1. Sc2Co3Pt (space group R-3m): MACE-MPA-0 (machine-learned potential) elastic constant C44 60.04 GPa, Hill-averaged Poisson ratio 0.333
2. ZnAl2Se2S2 (space group P-42m): SevenNet-l3i5 (machine-learned potential) elastic constant C44 33.01 GPa, maximum zone-centre phonon frequency ω_max of the modelled cell 443.5 cm^-1, Hill-averaged Poisson ratio 0.267, isotropic aggregate VP 4.812 km/s, shear sound speed (polycrystalline) 2.713 km/s, Debye temperature ΘD from the average sound velocity 316.8 K
3. HgZn4STe4 (space group R3m): Stillinger-Weber (force field) elastic constant C44 20.50 GPa, Hill-averaged Poisson ratio 0.340, isotropic aggregate VP 3.821 km/s, shear sound speed (polycrystalline) 1.879 km/s, Debye temperature ΘD from the average sound velocity 208.6 K
4. Sn2Si5C (space group I-4): PET-MAD-S 1.6 (machine-learned potential) elastic constant C44 68.74 GPa, maximum zone-centre phonon frequency ω_max of the modelled cell 675.9 cm^-1, Hill-averaged Poisson ratio 0.234, isotropic aggregate VP 6.297 km/s, shear sound speed (polycrystalline) 3.709 km/s, Debye temperature ΘD from the average sound velocity 452.0 K
5. RhCo2Ni (space group P4mm): SevenNet-l3i5 (machine-learned potential) elastic constant C44 123.6 GPa, Hill-averaged Poisson ratio 0.338, isotropic aggregate VP 5.777 km/s, shear sound speed (polycrystalline) 2.860 km/s, Debye temperature ΘD from the average sound velocity 419.4 K
6. TiRhCoZn (space group F-43m): GGA-PBEsol elastic constant C44 107.6 GPa, Hill-averaged Poisson ratio 0.312, isotropic aggregate VP 6.044 km/s, shear sound speed (polycrystalline) 3.157 km/s, Debye temperature ΘD from the average sound velocity 450.4 K
7. Na2ThP2 (space group P-3m1): SevenNet-0 (machine-learned potential) elastic constant C44 28.68 GPa, Hill-averaged Poisson ratio 0.263, isotropic aggregate VP 4.144 km/s, shear sound speed (polycrystalline) 2.350 km/s, Debye temperature ΘD from the average sound velocity 268.0 K
8. La2SbSe (space group R-3m): SevenNet-0 (machine-learned potential) elastic constant C44 33.16 GPa, Hill-averaged Poisson ratio 0.349, isotropic aggregate VP 3.708 km/s, shear sound speed (polycrystalline) 1.785 km/s, Debye temperature ΘD from the average sound velocity 188.5 K
9. LaSc2AlO6 (space group R3): GGA-PBEsol elastic constant C44 78.81 GPa, Hill-averaged Poisson ratio 0.284, isotropic aggregate VP 7.569 km/s, shear sound speed (polycrystalline) 4.158 km/s, Debye temperature ΘD from the average sound velocity 613.3 K
10. CsFeS2O8 (space group P-3): PET-OMat-S (machine-learned potential) (remark: not the ground state) elastic constant C44 18.29 GPa, Hill-averaged Poisson ratio 0.177
11. CsRbBr2F2 (space group I4mm): PET-MAD-S 1.6 (machine-learned potential) elastic constant C44 4.70 GPa, Hill-averaged Poisson ratio 0.327, isotropic aggregate VP 2.845 km/s, shear sound speed (polycrystalline) 1.442 km/s, Debye temperature ΘD from the average sound velocity 156.6 K
12. WTiO4 (space group I4_1md): PET-OMAD-S (machine-learned potential) elastic constant C44 100.8 GPa, Hill-averaged Poisson ratio 0.307, isotropic aggregate VP 7.075 km/s, shear sound speed (polycrystalline) 3.733 km/s, Debye temperature ΘD from the average sound velocity 561.7 K
13. Fe6Co4PtNi (space group P4mm): SevenNet-0 (machine-learned potential) (remark: doubtful: it relaxed to a cell whose proportions differ from the given one's by over 8%) elastic constant C44 78.00 GPa, Hill-averaged Poisson ratio 0.310
14. Ta3Se12I (space group P4/mnc): PET-OMat-S (machine-learned potential) elastic constant C44 1.85 GPa, Hill-averaged Poisson ratio 0.304
15. CdIn4Sb4S (space group R3m): GGA-PBEsol elastic constant C44 17.15 GPa, Hill-averaged Poisson ratio 0.306, isotropic aggregate VP 3.555 km/s, shear sound speed (polycrystalline) 1.881 km/s, Debye temperature ΘD from the average sound velocity 195.6 K
16. Cd3In2O6 (space group R3m): MACE-MPA-0 (machine-learned potential) elastic constant C44 23.72 GPa, Hill-averaged Poisson ratio 0.396
17. RbNa2ReO4 (space group I-4): GGA-PBEsol elastic constant C44 20.93 GPa, maximum zone-centre phonon frequency ω_max of the modelled cell 840.1 cm^-1, Hill-averaged Poisson ratio 0.304, isotropic aggregate VP 3.678 km/s, shear sound speed (polycrystalline) 1.952 km/s, Debye temperature ΘD from the average sound velocity 254.4 K
18. Nb4InC2Se (space group P-6m2): PET-OMAD-S (machine-learned potential) elastic constant C44 100.1 GPa, Hill-averaged Poisson ratio 0.269, isotropic aggregate VP 5.796 km/s, shear sound speed (polycrystalline) 3.259 km/s, Debye temperature ΘD from the average sound velocity 438.3 K
19. Sc2Ge (space group P4/nmm): MACE-MPA-0 (machine-learned potential) elastic constant C44 42.14 GPa, Hill-averaged Poisson ratio 0.231, isotropic aggregate VP 5.538 km/s, shear sound speed (polycrystalline) 3.274 km/s, Debye temperature ΘD from the average sound velocity 393.0 K
20. TiCu2 (space group P6_3/mmc): PET-OMat-S (machine-learned potential) elastic constant C44 41.36 GPa, Hill-averaged Poisson ratio 0.325, isotropic aggregate VP 5.154 km/s, shear sound speed (polycrystalline) 2.623 km/s, Debye temperature ΘD from the average sound velocity 365.8 K
21. MgZrNi2Bi2 (space group I-42d): PET-OMat-S (machine-learned potential) elastic constant C44 47.71 GPa, Hill-averaged Poisson ratio 0.260, isotropic aggregate VP 4.215 km/s, shear sound speed (polycrystalline) 2.402 km/s, Debye temperature ΘD from the average sound velocity 290.8 K
22. Ba2Cu6P3 (space group P-62m): SevenNet-0 (machine-learned potential) elastic constant C44 18.10 GPa, Hill-averaged Poisson ratio 0.327